Simulation summary

Ti2NbPd [Fm-3m]; HISS+SOC; DOS near EF (about ±0.2 eV) 0.881 states/eV per atom; mean carrier speed at the Fermi energy 3.367 10⁵ m/s
TiAlSb [P4/nmm]; HSE; DOS near EF (about ±0.2 eV) 0.648 states/eV per atom
GaZr6Si [Pm-3, no. 200], in the Nb6GaSi lattice; SG4; DOS near EF (about ±0.2 eV) 1.196 states/eV per atom
Sc3Ni2Zn [P4/mmm]; MS-PBEl; DOS near EF (about ±0.2 eV) 0.627 states/eV per atom
TaRh2 [Cmmm]; r²SCAN-L; DOS near EF (about ±0.2 eV) 0.502 states/eV per atom
NbS [P-6m2, no. 187], +2% biaxial strain parallel to (10-10), zero out-of-plane strain; r²SCAN+rVV10; DOS near EF (about ±0.2 eV) 0.638 states/eV per atom; mean carrier speed at the Fermi energy 5.575 10⁵ m/s; E_strain 16.93 meV/atom; ⟨σ∥⟩ (tension positive) 8.555 GPa
SnHg4Se2Te3 [Cm]; TASK; DOS near EF (about ±0.2 eV) 0.186 states/eV per atom
InHfTe2 [R-3m, no. 166], in the HfInSe2 lattice; OFR2; DOS near EF (about ±0.2 eV) 0.463 states/eV per atom; mean carrier speed at the Fermi energy 6.670 10⁵ m/s